formula & space group & theory & result \\
\hline
BaY$_{2}$Ga$_{6}$ & P6/mmm & r2SCAN & mean Bader basin volume (Ba) 25.1 Å³; mean Bader basin volume (Y) 18.6 Å³; mean Bader basin volume (Ga) 24.6 Å³ \\
Na$_{3}$La$_{3}$PaS$_{8}$ & R-3m & r2SCAN+rVV10 & mean Bader basin volume (Na) 9.6 Å³; mean Bader basin volume (La) 21.4 Å³; mean Bader basin volume (Pa) 20.1 Å³; mean Bader basin volume (S) 35.1 Å³ \\
Y$_{17}$Al$_{12}$ & I-43m & r2SCAN & mean Bader basin volume (Y) 20.4 Å³; mean Bader basin volume (Al) 29.8 Å³ \\
SrGaGe & Imm2 & r2SCAN & mean Bader basin volume (Sr) 20.4 Å³; mean Bader basin volume (Ga) 24.3 Å³; mean Bader basin volume (Ge) 29.9 Å³ \\